First-principles data

Measurements on CdS (F-43m) find a band gap of 2.42 eV (sphalerite, 298 K). According to rSCAN, zincblende CdS has a calculated band gap of 1.3 eV.
When SnO2 (rutile, P42/mnm) is measured, the band gap is 3.5 eV. At the HISS level, orthorhombic SnO2 in Pbca, no. 61 shows a calculated band gap of 4.2 eV.
At the SOGGA level, tetragonal GaMoO4F in P4/nmm, no. 129 (at 8 GPa) shows a calculated band gap of 3.0 eV.
Experimentally, unstrained Mg3V2O8 (Cmce) has an optical gap of 3.85 eV (fundamental absorption boundary, optical absorption). According to PBEsol, orthorhombic Mg3V2O8 in Cmce, no. 64 (+1.2% uniaxial strain parallel to [001]) has a calculated band gap of 3.3 eV.